formula; case; method; remark; result
amorphous indium-zinc oxide (1:2 In:Zn); "Zn atom (bonded to 4 O; 3.88 Å from the defect) at an O vacancy (charge 0; the missing O was bonded to 2 In and 2 Zn; nearest metals Zn at 2.1 Å, Zn at 2.2 Å, In at 2.3 Å, In at 2.6 Å and Zn at 3.3 Å)"; HSE06 on r2SCAN geometries; "such values missed their lab check; a learned potential made the glass; the sign means little, as η is near 1"; quadrupole coupling C_Q of ⁶⁷Zn -8.7 MHz
W(110)/m-HfO₂(010)/W(110) stack with 5.6 extra O atoms per nm²; "O atom (bonded to 1 W at 1.99 Å and 2 Hf at 2.09 to 2.14 Å; 2.2 Å from the defect's centre; 2.1 Å into the monoclinic HfO2(010) from the electrode's outer plane) at an O vacancy (1.8 Å into the monoclinic HfO2(010) from the electrode's outer plane) in a stack"; r2SCAN ΔSCF; "atoms' shifts narrowly missed their lab check; one small model of the interface; the shift's zero is unsure by a few tenths of an eV"; core-level O 1s binding-energy shift (relative to the mean line 3 to 5.5 Å from the metal in the monoclinic HfO2(010) without the defect) -0.70 eV